Calculated properties

gas-phase dissociation Ti(MeCp)H3⁻ → Ti(MeCp)H2⁻ + H by ωB97M-V//ωB97X-D3(BJ) (remark: not checked against measurements; unsure, as CCSD(T) disagrees) → ΔE_diss(0 K) 2.56 eV
In vacancy near the interface of pseudomorphic In₀.₅Ga₀.₅As on InP(001), 5.1-Å depth into In₀.₅Ga₀.₅As relative to interface 1, bonded to 4 As atoms by HISS (remark: one site in one model; the same calculation in HSE06 missed its lab check) → Fermi level position above the In₀.₅Ga₀.₅As VBM where the stable charge state changes between -2 and -3 0.80 eV
pristine hexagonal La₂O₃(0001), F atom (in F4S; bonded to S, and to La of the surface; F-S 1.58 Å, F-surface La 3.00 Å) of reacted SF6 (split into F4S (on La) and 2 × F (on La)), adsorbate coverage of 0.83 per nm² by r2SCAN ΔSCF on r2SCAN+rVV10 geometries (remark: not checked against measurements; other products may be lower) → F 1s binding-energy shift excluding final-state relaxation, relative to F bound to S in gaseous SF₆ 0.00 eV
reactant complex of the gas-phase ligand exchange Ti(CH3)2Cp2 + AlH3 → TiH(CH3)2Cp + AlH2Cp, 2S+1 = 1 by ωB97M-V//ωB97X-D3(BJ) (remark: not checked against measurements) → ΔH_298 with respect to the isolated reactants -39.7 kJ/mol
SiO2 on the polar faces of GaN, Si atom (bonded to 1 H at 1.48 Å and 3 O at 1.62 to 1.63 Å; 2.6 Å from the defect's centre; 2.3 Å into the amorphous SiO2 from the interface at the Ga face (0001) of GaN) at an O vacancy (charge +2; 2.5 Å into the amorphous SiO2 from the interface at the Ga face (0001) of GaN) in a stack by r2SCAN ΔSCF on HSE06 geometries (remark: atoms' shifts narrowly missed their lab check; one small model of the interface; a bond of the stack has broken; this charge may be bound only by the small cell; the frozen core made Si's shifts 12% too large in test molecules) → Si 2p core-level shift with respect to the mean binding energy in the interior of a-SiO₂ without the defect -0.29 eV
HfO₂ on (001) silicon, Hf atom (bonded to 7 O at 2.04 to 2.36 Å; 3.1 Å from the defect's centre; 3.0 Å into the amorphous HfO2 from the interface) at an O vacancy with added 2 H (charge 0; at the interface) in a stack by HSE06 ΔSCF (remark: atoms' shifts narrowly missed their lab check; one small model of the interface; the frozen core made Hf's shifts 21% too large in test molecules) → Hf 4f core-level shift with respect to the mean binding energy in the interior of a-HfO₂ without the defect -0.11 eV
α-cristobalite SiO₂(101) slab with single (Q3) silanols at a coverage of 4.9 nm⁻², O atom (in CH3O3Zn; bonded to 2 O) of the adsorbed product of the step O-ZnMe* + O3 → O-Zn(OOOMe)* (earlier: ZnMe2 binds at O-H and loses Me as CH4), adsorbate coverage of 0.61 per nm² by r2SCAN ΔSCF on r2SCAN+rVV10 geometries (remark: its lab check passed, but had no case like this; the product may have lower forms) → O 1s initial-state shift vs. the substrate line 2.77 eV
indium zinc oxide (amorphous, 1 In per 3 Zn), O atom (neighbours Zn at 1.91 Å (which has 4 O), Zn at 1.94 Å (3 O), Zn at 2.00 Å (3 O), In at 2.16 Å (5 O); 2.59 Å from the defect) at an O vacancy holding one H (charge +1; as H on metal; the missing O was bonded to 1 In and 3 Zn; nearest metals Zn at 2.0 Å, Zn at 2.1 Å, In at 2.4 Å, Zn at 2.8 Å and Zn at 3.4 Å) by HSE06 on r2SCAN geometries (remark: such values missed their lab check; a learned potential made the glass) → ¹⁷O QCC (C_Q) -1.53 MHz, asymmetry parameter η of the electric field gradient tensor 0.58